## BiSbSeTe2 (P1), point defect Mg_Bi (next to 1 Se and 5 Te), 1/6 substitution
r²SCAN results
remark: doubtful: it includes the strain energy of another functional's geometry
substitutional energy: -1.1 eV

## Mg3HgS3Se (Pm), point defect V_Hg^0, relative to the pure elements, supercell of 32 atoms
PBE+D3(BJ) results
energy of formation: 2.5 eV

## cubic ZrN, point defect S_N, 1/16 substitution
GGA-PBE results
mean density of states in a window of roughly ±0.4 eV centred on E_F: 0.315 states/eV per atom

## wurtzite SiGe(10-10) slab, film thickness: 16.9 Å, termination: H
GGA-PBE results
remark: doubtful: it includes the strain energy of another functional's geometry
E_surf with the bulk solid and H2 molecules as reference states: 0.229 J/m²

## Ti2Mo3(100) slab (C2/m), t_film = 6.3 Å
GGA-PBE results
mean density of states in a window of roughly ±0.2 eV centred on E_F: 1.279 states/eV per atom

## Zr2SnSiO8(100) slab (I-4m2), t_film = 10.2 Å
HSE06@PBE results
ionization potential: 8.1 eV

## ScInGaN3 (P3m1), point defect Hg_Ga, 1/4 substitution
GGA-PBE results
remark: doubtful: the moment doesn't fit the electron count, so bands are partly filled on this k-mesh
cell spin magnetic moment: 0.607 μB
maximum local spin moment: 0.106 μB

## Mo2S3Se (Pm), sheet, 1 layer
r²SCAN+D3(BJ) results
mean nearest-neighbor separation: 2.420 Å
out-of-plane distance between the outermost atoms: 3.264 Å
a-axis lattice constant: 3.204 Å
length of lattice vector b: 5.544 Å